Computed values

We ran transition-state theory on optB88-vdW//r2SCAN+rVV10 (no better than guessing on published processes) on the initial uptake of tetrakis(dimethylamido)hafnium after the inhibitor butanal (100 Pa; a layer with a one-molecule gap in each cell wherever it stays) on bare W(110) versus amorphous Si3N4 with 4.3 NH2 and 4.3 NH per nm² (under 10 Pa of precursor) (remark: r2SCAN+rVV10 missed its lab check on sticking probabilities; first steps on ideal surfaces, not a film's selectivity; one patch of a glass that a learned potential made; the limits are for a further step that takes 1 s or no time; the slab has a lower form; this approach missed its lab check on selectivity; uptake on W(110) may be too high) and found that its lower limit of log10 of the uptake rate on W(110) over that on Si3N4 (150 °C) is -4.6, its lower limit of log10 of the uptake rate on W(110) over that on Si3N4 (250 °C) is -4.1, its lower limit of log10 of the uptake rate on W(110) over that on Si3N4 (350 °C) is -3.5, its upper limit of log10 of the uptake rate on W(110) over that on Si3N4 (150 °C) is -2.3, its upper limit of log10 of the uptake rate on W(110) over that on Si3N4 (250 °C) is -2.3 and its upper limit of log10 of the uptake rate on W(110) over that on Si3N4 (350 °C) is -2.0.